Simulation summary

| Formula | Symmetry | System | Functional | Remark | Result |
|---|---|---|---|---|---|
| gas-phase dissociation Sb(NEtMe)2(OH) → Sb(NEtMe)(OH) + NEtMe | - | - | PBE0-D3(BJ)//ωB97X-D3(BJ) | not checked against measurements | bond dissociation energy at 0 K 2.29 eV |
| reactant complex of the gas-phase addition Nb((CH3)3CN)(N(CH3)2)3 + BH3 → NbH(BH2NC(CH3)3)(N(CH3)2)3 | - | S = 0 | PBE0-D3(BJ)//ωB97X-D3(BJ) | not checked against measurements | enthalpy at 298 K relative to the separated reactants -204.3 kJ/mol |
| solid Os(C12H13)(C5Me5) (C12H13 has SMILES CC1(C)C=CC=C2C=CC=C[C-]21) | - | molecular crystal, space group P21/c, 4 formula units per primitive cell, hypothetical packing copied from the Ru analogue | rev-vdW-DF2 | - | mean Os-C bond length 2.216 Å; shortest intermolecular C-H contact 2.68 Å; shortest intermolecular H-H contact 2.30 Å; shortest intermolecular C-C contact 3.48 Å |
| Si–Ge oxidation by ClO⁻(aq) in SiGe modeled as the Si(GeH$_3$)$_3$-GeH$_3$ cluster | - | 3 extra explicit waters, c(etchant) = 1 mol/L, oxidation in one step | ωB97M-V/SMD//B3LYP-D4 | this method missed its lab check; only the oxidant's O transfer was searched, and its Cl transfer may be much faster; ωB97M-V's barriers for Ge and SiGe are far above those from measured etch rates | Gibbs energy barrier at 25 °C (largest rise from the reactants or any minimum reached first) 74.8 kJ/mol; log10 of the Eyring rate per bond in s⁻¹ (25 °C, 1 mol/L of etchant) -0.3; log10 of the second-order Eyring rate constant per bond in L mol⁻¹ s⁻¹ (25 °C, dilute limit) -0.3 |
| cubic platinum dialuminide (PtAl$_2$) | Fm$\bar{3}$m | Mg substituting for Pt | PBEsol on r²SCAN geometries | not checked against measurements | solution energy (against bulk Mg and bulk Pt) 3.89 eV |
| substrate-free Hf$_{0.5}$Zr$_{0.5}$O$_2$ film 5 cation layers thick, cut parallel to the (111) plane of the non-polar Pbcn crystal | - | indices defined for lattice constants 4.9, 5.7, 5.2 Å, hafnium and zirconium occupying alternate planes, double-sided adsorption with 1 HF per side in a 48 Å² cell | r²SCAN+rVV10 | not checked against measurements; it may have no barrier to the lower form; sensitive to the arrangement of H; only metastable | mean bond length of OH bound to 2 cations (at the face with the higher vacuum level) 2.15 Å; mean Bader charge of OH bound to 2 cations (at the face with the higher vacuum level) -0.67 e |
| gas-phase protolysis Pt(MeCp)(CH3)3 + CH$_3$SH → Pt(CH$_3$S)(CH$_3$)$_3$ + MeCpH | - | MeCpH: 1-methylcyclopentadiene | ωB97M-V//ωB97X-D3(BJ) | - | Eckart tunneling factor at the highest transition state (100 °C) 1; Eckart tunneling factor at the highest transition state (200 °C) 1; Eckart tunneling factor at the highest transition state (300 °C) 1; Eckart tunneling factor at the highest transition state (400 °C) 1 |
| orthorhombic molybdenum mononitride (MoN) | Pnma | vacancy-mediated vanadium diffusion, Mo-site substitution plus Mo vacancy, b < c < a cell convention | r2SCAN | not checked against measurements; the perfect host can distort, which makes this less sure | solute-vacancy binding energy (positive if they attract) 0.00 eV |
| amorphous organosilica (SiCOH) with a quarter of its siloxane linkages replaced by Si-CH$_2$-Si (represented by Si$_{32}$C$_{16}$O$_{48}$H$_{32}$) | - | reaction Si-C + CH3OH → Si-OCH3 + H-C of one molecule with one Si-C bond, scission of a representative 1.88 Å bond, with 2 O and 2 C around the attacked silicon and 2 H and 2 Si around the leaving carbon, whose other bonds lie 107°, 108° and 118° from it | r²SCAN on r²SCAN+rVV10 geometries | barely checked against measurements; the glass is a bond-switching model; probably about 0.2 eV too low, to judge by coupled cluster on molecules | transition-state energy (relative to the free gas and the empty glass) 2.20 eV; activation barrier (from the molecule's lowest state beside the bond) 2.49 eV |
| CH$_3$OH adsorbed on Ru(0001) precovered with 0.6 cymene per nm² | - | 1.59 nm² cell, cymene: p-cymene | RPBE//rev-vdW-DF2 | the same calculation in rev-vdW-DF2 missed its lab check on clean surfaces | adsorption energy (negative if bound) 0.00 eV |
| splitting of chemisorbed HBr into bromine and hydrogen adatoms on Mo(321) pre-covered by bromine at 7.2 atoms/nm² | - | surface cell area 1.11 nm² | harmonic transition-state theory on r²SCAN+rVV10//rev-vdW-DF2 | the same calculation in rev-vdW-DF2 missed its lab check on clean surfaces' barriers; any barrier to entering the layer is left out; the saddle is mainly another motion than the bond's breaking | log10 of the reaction probability per collision from the gas (300 °C, if the layer doesn't block it) -0.2 |
| the reaction Hhfac* → hfac* + H* on Al/Cu-terminated η2-CuAl(001) (axes b < c < a) | - | Hhfac: hexafluoroacetylacetone (enol), hfac: hexafluoroacetylacetonate | rev-vdW-DF2 | not checked against measurements | reaction energy (each species adsorbed separately) -0.30 eV |
| alpha-aluminum(III) oxide | - | Mo substituting for Al, charge +1, spin 1, about C1 symmetry, nucleus: Al with 6 O at 1.85 to 1.97 Å, 3.27 Å from the atom with the most spin | r²SCAN on HSE06 geometries | the isotropic part lacks core polarization | isotropic ²⁷Al hyperfine coupling a 7.31 MHz; axial ²⁷Al hyperfine coupling b (A∥ = a + 2b) 0.81 MHz |
| OH/H-terminated GaN(10$\bar{1}$0) (OH on every top Ga, H on every top N) with 2.0 HF nm⁻² adsorbed | - | removal of one surface atom as NH3(g), 0.99 nm² surface cell | RPBE//r²SCAN+rVV10 | not checked against measurements; a rebuilt layer, which a real surface needn't reach; an upper bound | removal energy (at the easiest site found, with any ligands taken from the surface) 0.07 eV |
| ZB GaN containing 16.7% strontium and 16.7% germanium (cation basis) | - | stress-free, Ga$_{32}$Sr$_8$Ge$_8$N$_{48}$ SQS supercell, one configuration | r2SCAN | not checked against measurements | lattice constant a 4.660 Å |
| Mn substituting for Si at the (103)[010] symmetric tilt grain boundary in C11b MoSi2 | - | one solute atom per 0.99 nm² | PBEsol | not checked against measurements | segregation energy from a substitutional site in bulk MoSi2 (negative if bound) (most stable site) -1.53 eV |